We ran DFT (r2SCAN) on Mo migration by the interstitial mechanism in Pd2Si [P-62m] and found that its Bader charge of Mo (at the transition state) is 0.75 e, its magnetic moment of Mo (at the transition state) is 0.27 μB, its relaxation volume (at the transition state) is 26.5 Å³, its shortest Mo-Si distance (at the transition state) is 2.39 Å and its shortest Mo-Pd distance (at the transition state) is 2.43 Å.
When a surface Mo atom (bonded to O and 10 Mo, and to N of the adsorbate; 1.0 Å below the adsorbate-free surface's top heavy atom) beside reacted Hf(NEt2)4 (split into C12H30HfN3 (on O) and C4H10N (on Mo)) on Mo(110), with half a layer of O in threefold hollows (2×1) (coverage 0.55 per nm²) is calculated with r2SCAN on r2SCAN+rVV10 geometries (remark: other products may be lower), the Bader charge of Mo (ground state) is 0.65 e and the Bader charge of Mo (with the core hole, counting its charge) is 0.20 e.
We ran DFT (r2SCAN) on Mo interstitial in a-Al<sub>2</sub>SiO<sub>5</sub> (charge state 0, averaged over cells) (remark: a learned potential made the glass; an electronic state is unsure) and found that its Bader charge of Mo (at the transition state of migration) is 1.43 e, its net spin moment (at the transition state of migration) is 4 μB, its distance from Mo to its nearest atom (at the transition state of migration) is 2.09 Å and its strain energy of the glass (at the transition state of migration) is 8.58 eV.
We ran r2SCAN on r2SCAN+rVV10 geometries on a Mo atom (bonded to 5 Cl, and to O of the surface) of intact adsorbed MoCl5 on (101)-oriented α-cristobalite SiO<sub>2</sub> with a single-silanol surface concentration of 4.9 × 10¹⁴ cm⁻² (adsorbate coverage of 0.61 per nm²) and found that its Bader charge of Mo (ground state) is 2.12 e, its Bader charge of Mo (with the core hole, counting its charge) is 1.78 e, its local spin moment of Mo (ground state) is 0.84 μB, its local spin moment of Mo (with the core hole) is 0.78 μB and its adsorbate's gain of Bader electrons with the core hole (which overstates the charge transfer) is 0.21.